Simulation summary

δ-tungsten mononitride; r2SCAN; density of states within about 0.2 eV of the Fermi level 0.498 states/eV per atom; mean Fermi velocity 7.199 10⁵ m/s
Au3 Ga3 Hf2 (Amm2), -2.4% uniaxial strain along [001]; PBEsol; volume 17 Å³ per atom